DFT results

| crystal | system | theory | remark | result |
|---|---|---|---|---|
| α-cristobalite SiO2(101) with 4.9 Q³ silanols/nm² | Ga atom (bonded to 3 C, and to O of the surface) of intact adsorbed Ga(iPr)3, coverage 0.61 per nm² | PBEsol ΔSCF on r2SCAN+rVV10 geometries | not checked against measurements | core-level Ga 2p3/2 binding-energy shift (relative to Ga bonded to 3 C in gaseous Ga(iPr)3) -1.18 eV |
| clean GaN(10-10) | surface Ga atom (bonded to 3 N, and to O of the adsorbate; 0.1 Å below the adsorbate-free surface's top heavy atom; one of 2 alike) beside reacted H2O2 (split into HO2 (on Ga) and H (on N)), coverage 1.01 per nm² | HSE06 ΔSCF on r2SCAN+rVV10 geometries | its lab check passed, but had no case like this; other products may be lower | ΔBE(Ga 2p3/2) vs. the substrate peak 0.45 eV |